Calculated properties

[PBE0-D3(BJ)] gas-phase reaction MgCp2 + H2O → MgCp(OH) + CpH (remark: not checked against measurements; the saddle lies below the separated products; the barrier from the reactants' complex may be much higher): activation enthalpy at 298 K (one step, from separated reactants) = 18.7 kJ/mol, activation entropy at 298 K and 1 bar (one step, from separated reactants) = -129 J/(mol K)
[PW6B95-D3(BJ)//ωB97X-D3(BJ)] the gas-phase ligand exchange BCl3 + Al(CH3)3 → BCl2CH3 + Al(CH3)2Cl (remark: not checked against measurements): activation enthalpy at 298 K (from separated reactants, singlet path) = -1.8 kJ/mol
[PBE0-D3(BJ)] gas-phase reaction SiH3(OtBu) → SiH2 + tBuOH (remark: not checked against measurements; the saddle lies below the separated products): activation enthalpy at 298 K (one step) = 300.2 kJ/mol, activation entropy at 298 K and 1 bar (one step) = 0 J/(mol K)
[ωB97M(2)//PBE0-D3(BJ)] gas-phase reaction BBr3 + H2O → BBr2(OH) + HBr (remark: not checked against measurements; the barrier from the reactants' complex may be much higher): activation enthalpy at 298 K (one step, from separated reactants) = 33.2 kJ/mol
[CCSD(T)//PBE0-D3(BJ)] the gas-phase reaction Hf(NEtMe)(OMe)3 → Hf(NHMe)(OMe)3 + C2H4 (remark: not checked against measurements): activation enthalpy at 298 K (one step) = 278.4 kJ/mol
[r2SCAN-D4//PBE0-D3(BJ)] the gas-phase reaction Bi(NMe2)3 → BiH(NMe2)2 + MeN=CH2 (remark: not checked against measurements): activation enthalpy at 298 K (one step) = 168.9 kJ/mol
[ωB97M(2)//PBE0-D3(BJ)] gas-phase reaction GaH2(OEt) → GaH2(OH) + C2H4 (remark: not checked against measurements): activation enthalpy at 298 K (one step) = 262.6 kJ/mol
[PBE0-D3(BJ)//ωB97X-D3(BJ)] gas-phase abstraction from AlH(CH3)2 by CH3 to form Al(CH3)2 and CH4 (remark: the same calculation in ωB97M-V missed its lab check on activation energies): activation enthalpy at 298 K (from separated reactants, doublet path) = -9.9 kJ/mol
[ωB97M-V//PBE0-D3(BJ)] gas-phase reaction SiH3OCH(CH3)2 → CH3CHCH2 + SiH3OH (remark: this method missed its lab check on main-group barriers): activation enthalpy at 298 K (one step) = 247.8 kJ/mol
[CCSD(T)//PBE0-D3(BJ)] gas-phase reaction BH2(iPr) → BH3 + propene (remark: the same calculation in ωB97M-V missed its lab check; the saddle lies below the separated products): activation enthalpy at 298 K (one step) = 80.4 kJ/mol
[r2SCAN-D4//ωB97X-D3(BJ)] the gas-phase abstraction ZrCl4 + H → ZrCl3 + HCl (remark: the same calculation in ωB97M-V missed its lab check on activation energies; the saddle lies below the separated products): activation enthalpy at 298 K (from separated reactants, doublet path) = 39.7 kJ/mol
[PBE0-D3(BJ)//ωB97X-D3(BJ)] formation of MoCl3 and CO2 from MoOCl3 and CO by gas-phase O-atom transfer (remark: the same calculation in ωB97M-V missed its lab check on activation energies): activation enthalpy at 298 K (from separated reactants, doublet path) = 105.2 kJ/mol
[ωB97M(2)//PBE0-D3(BJ)] gas-phase reaction Ni(CH2CHCH2)Cp → NiHCp + CH2CCH2 (remark: the same calculation in ωB97M-V missed its lab check on main-group barriers; the saddle lies below the separated products; a bond opens before this saddle, over an unknown barrier; the products need a change of spin): activation enthalpy at 298 K (one step) = 140.7 kJ/mol
[CCSD(T)//ωB97X-D3(BJ)] the gas-phase abstraction Al(CH3)3 + CH3 → Al(CH2)(CH3)2 + CH4 (remark: the same calculation in ωB97M-V missed its lab check on activation energies): activation enthalpy at 298 K (from separated reactants, doublet path) = 47.0 kJ/mol
[r2SCAN-D4//PBE0-D3(BJ)] gas-phase reaction Al(OEt)3 + H2O → Al(OH)(OEt)2 + EtOH (remark: not checked against measurements; the saddle lies below the separated products; the reactants first form a complex; the barrier from the reactants' complex may be much higher): activation enthalpy at 298 K (one step, from separated reactants) = -77.0 kJ/mol
[ωB97M-V//PBE0-D3(BJ)] gas-phase reaction Zn(NEtMe)2 + H2O → Zn(NEtMe)(OH) + HNEtMe (remark: not checked against measurements; the saddle lies below the separated products; the reactants first form a complex; the barrier from the reactants' complex may be much higher): activation enthalpy at 298 K (one step, from separated reactants) = -26.2 kJ/mol, Gibbs energy of activation at 298 K and 1 bar (one step, from separated reactants) = 21 kJ/mol, Gibbs energy of activation at 500 K and 1 bar (one step, from separated reactants) = 52 kJ/mol, Gibbs energy of activation at 700 K and 1 bar (one step, from separated reactants) = 84 kJ/mol
[ωB97M-V//ωB97X-D3(BJ)] gas-phase oxidative addition of CH4 to RhCl(CO) to form RhH(CH3)Cl(CO) (remark: this method missed its lab check on activation energies): activation enthalpy at 298 K (from separated reactants, singlet path) = 13.0 kJ/mol
[r2SCAN-D4//ωB97X-D3(BJ)] gas-phase oxidative addition Mo(CH2CHCH2)Cp(CO) + HCl → MoH(CH2CHCH2)CpCl(CO) (remark: the same calculation in ωB97M-V missed its lab check on activation energies; part of the path wasn't followed, so the barrier may be higher): activation enthalpy at 298 K (from separated reactants, singlet path) = -52.2 kJ/mol
[PBE0-D3(BJ)//ωB97X-D3(BJ)] the gas-phase protolysis TiI4 + (CH3)2NNH2 → Ti(CH3N(CH3)NH)I3 + HI (remark: the same calculation in ωB97M-V missed its lab check on activation energies; the saddle lies below the separated products): activation enthalpy at 298 K (from separated reactants, singlet path) = -15.3 kJ/mol
[r2SCAN-D4//PBE0-D3(BJ)] gas-phase reaction SnCl3(StBu) → SnCl3(SH) + Me2C=CH2 (remark: not checked against measurements): activation enthalpy at 298 K (one step) = 152.9 kJ/mol
[r2SCAN-D4//PBE0-D3(BJ)] the gas-phase reaction Nb(OMe)5 + NH3 → Nb(NH2)(OMe)4 + MeOH (remark: not checked against measurements; the saddle lies below the separated products; the barrier from the reactants' complex may be much higher): activation enthalpy at 298 K (one step, from separated reactants) = 5.1 kJ/mol
[r2SCAN-D4//ωB97X-D3(BJ)] gas-phase reaction RuO4 + SiF(OH)(OSiH3)2 → RuO3(OSiF(OSiH3)2)(OH), second reactant: a molecular model of a silanol beside a fluoride; surface modeled: silica (remark: not checked against measurements): activation enthalpy at 298 K (from separated reactants, singlet path) = 95.3 kJ/mol
[PBE0-D3(BJ)] gas-phase reaction AlCl2(NEtMe) → AlCl2(NHMe) + C2H4 (remark: not checked against measurements): activation enthalpy at 298 K (one step) = 298.9 kJ/mol, activation entropy at 298 K and 1 bar (one step) = -4 J/(mol K)
[PBE0-D3(BJ)//ωB97X-D3(BJ)] the gas-phase abstraction Ru(dmpd)2 + H → Ru(CH3C(CH2)CHC(CH2)CH2)(dmpd) + H2, dmpd: 2,4-dimethylpentadienyl (remark: the same calculation in ωB97M-V missed its lab check on activation energies): activation enthalpy at 298 K (from separated reactants, doublet path) = 18.4 kJ/mol